formula, symmetry, system, method, result
NbAu₆Zn, "P4/mmm, #123", -, PBEsol, average DOS within approximately ±0.2 eV of the Fermi level 0.476 states/eV per atom; elastic tensor component C11 152.7 GPa; elastic tensor component C12 165.7 GPa; elastic tensor component C13 149.4 GPa; elastic tensor component C33 257.6 GPa; elastic tensor component C44 51.55 GPa
TaCo₄Al₅, "P4/mmm, #123", "ε_biax = +1% in the (001) plane, all other strains zero", HSE06, average DOS within approximately ±0.2 eV of the Fermi level 0.273 states/eV per atom; strain energy per atom 3.424 meV atom⁻¹; direction-averaged in-plane stress σip (positive for tension) 4.433 GPa
Ir₃Au, "I4/mmm, #139", -, LDA, average DOS within approximately ±0.2 eV of the Fermi level 1.111 states/eV per atom; ⟨vF⟩ 3.828 10⁵ m/s
Co₅Pd, "P3̄m1, #164", -, PBEsol, average DOS within approximately ±0.2 eV of the Fermi level 1.091 states/eV per atom; spin polarization ratio near the Fermi energy -70.77 %; largest single-site spin moment (m_max) 1.719 μB
Cr₄NiGaC₂, "P6̄m2, #187", -, r2SCAN, average DOS within approximately ±0.2 eV of the Fermi level 0.956 states/eV per atom
Al4MnCu, P4/mmm, -, SCAN+rVV10, average DOS within approximately ±0.2 eV of the Fermi level 0.181 states/eV per atom
HfRhIn5, P4/mmm, at 1 GPa, vdW-DF-cx, average DOS within approximately ±0.2 eV of the Fermi level 0.410 states/eV per atom
UWN4, P4/mmm, +1.5% biaxial strain in the (001) plane, SG4, average DOS within approximately ±0.2 eV of the Fermi level 0.452 states/eV per atom; strain energy per atom 9.562 meV atom⁻¹; direction-averaged in-plane stress σip (positive for tension) 9.273 GPa
ordered Cu₄Sn₀.₅Ge₀.₅, "P422, #89", uniaxial strain ε = -0.5% along [110], mBEEF, average DOS within approximately ±0.2 eV of the Fermi level 0.248 states/eV per atom
Al₄NAs₃, "Pmm2, #25", -, BEEF-vdW, average DOS within approximately ±0.2 eV of the Fermi level 0.029 states/eV per atom
Rh₅Pd₂Zn, "I4/mmm, #139", -, optPBE-vdW, average DOS within approximately ±0.2 eV of the Fermi level 1.450 states/eV per atom
ZrPtSe₂Te₂, "P3̄m1, #164", -, LDA (VWN), average DOS within approximately ±0.2 eV of the Fermi level 0.319 states/eV per atom
Nb₅Sb, "Cmmm, #65", -, LDA, average DOS within approximately ±0.2 eV of the Fermi level 0.846 states/eV per atom
Mn2C, I4/mcm, -, MS1, average DOS within approximately ±0.2 eV of the Fermi level 0.801 states/eV per atom; spin polarization ratio near the Fermi energy 18.19 %; largest single-site spin moment (m_max) 1.203 μB
Hg2PbBi5, Cm, +2.4% biaxial strain in the (010) plane, WC, average DOS within approximately ±0.2 eV of the Fermi level 0.473 states/eV per atom
NbCo2Ir, Fm-3m, on the lattice of NbCo2Al, WC, average DOS within approximately ±0.2 eV of the Fermi level 2.057 states/eV per atom; ⟨vF⟩ 1.747 10⁵ m/s; spin polarization ratio near the Fermi energy -64.08 %; largest single-site spin moment (m_max) 1.000 μB